rev-vdW-DF2 predicts that substitutional Ag on the Mo site in freestanding 2H-MoS2 monolayer (remark: such values missed their lab check) has a transition level above valence band (+1/0) of 0.29 eV, a transition level below conduction band (+1/0) of 1.44 eV, a transition level relative to the vacuum level (+1/0) of -5.87 eV, a transition level above valence band (0/-1) of 1.39 eV, a transition level below conduction band (0/-1) of 0.34 eV and a transition level relative to the vacuum level (0/-1) of -4.77 eV. DD-RSH-CAM predicts that a Pd-on-Mg substitution (PdMg) in rock-salt MgO (remark: less sure for a partly filled d or f shell; the host's gap may be too wide) has a transition level above valence band (+2/+1) of 2.69 eV, a transition level below conduction band (+2/+1) of 5.84 eV, a transition level above valence band (+1/0) of 3.04 eV, a transition level below conduction band (+1/0) of 5.48 eV, a transition level above valence band (0/-1) of 5.67 eV and a transition level below conduction band (0/-1) of 2.86 eV. DD-RSH-CAM predicts that an interstitial B atom (B_i) in B3 AlAs (remark: a lower state may be missing; a charge may not be stable; this method missed its lab check) has a transition level above valence band (+1/0) of 1.42 eV, a transition level below conduction band (+1/0) of 0.82 eV, a transition level above valence band (0/-1) of 1.60 eV and a transition level below conduction band (0/-1) of 0.64 eV. dielectric-dependent range-separated hybrid r²SCAN predicts that vacancy–substitutional complex V_S–Co_W in a freestanding 2H-WS2 sheet (remark: such values missed their lab check) has a transition level above valence band (+1/0) of 0.71 eV, a transition level below conduction band (+1/0) of 2.22 eV, a transition level relative to the vacuum level (+1/0) of -5.73 eV, a transition level above valence band (0/-1) of 1.79 eV, a transition level below conduction band (0/-1) of 1.14 eV and a transition level relative to the vacuum level (0/-1) of -4.64 eV.